First-principles data

Task: estimate the HSE06-D3//r2SCAN+rVV10 result for benzotriazole adsorbed on bare Si(100), with buckled dimers (p(2×2)) (not dissociated, surface concentration 0.85E14 cm-2) (remark: the same calculation in r2SCAN+rVV10 missed its lab check).
Answer: electronic adsorption energy ΔE_ads, exothermic negative -2.27 eV

Q: What does ωB97M-V//r2SCAN+rVV10 give for SiMe3(NMe2) adsorbed on bare α-quartz SiO2(0001), closed by siloxane bridges (not dissociated, surface concentration 0.70E14 cm-2) (remark: not checked against measurements)?
A: The electronic adsorption energy ΔE_ads, exothermic negative is -0.59 eV.

Task: estimate the rev-vdW-DF2//r2SCAN+rVV10 result for SiH3(NEt2) adsorbed on amorphous HfO2 with 6.7 OH per nm² (not dissociated, surface concentration 0.84E14 cm-2) (remark: not checked against measurements; one small patch, and a learned potential made the glass).
Answer: electronic adsorption energy ΔE_ads, exothermic negative -0.87 eV

Task: estimate the RPBE result for H2 adsorbed on bare Mo(110) (coverage 0.89 per nm², intact) (remark: the same calculation in r2SCAN+rVV10 missed its lab check; at best metastable, as a reacted form is lower in r2SCAN+rVV10).
Answer: electronic adsorption energy ΔE_ads, exothermic negative -0.22 eV

Q: What does ωB97M-V//r2SCAN+rVV10 give for clean alpha-phase Al₂O₃(0001) substrate after W(CO)₆ adsorption (not dissociated, surface concentration 0.73E14 cm-2) (remark: not checked against measurements)?
A: The electronic adsorption energy ΔE_ads, exothermic negative is -1.29 eV.

Q: What does RPBE//rev-vdW-DF2 give for CH3CH(CH3)OH adsorbed on Rh(111) (remark: the same calculation in rev-vdW-DF2 missed its lab check)?
A: The adsorbate binding energy (negative = attractive) is 0.06 eV and the E_f [CH₄(g)/H₂O(g)/H₂(g) reference] is 2.65 eV.

Q: What does rev-vdW-DF2 give for SiMe3F adsorbed on Ru(0001), with a quarter layer of O in hcp hollows (2×2) (not dissociated, surface concentration 0.99E14 cm-2) (remark: not checked against measurements)?
A: The electronic adsorption energy ΔE_ads, exothermic negative is -0.67 eV.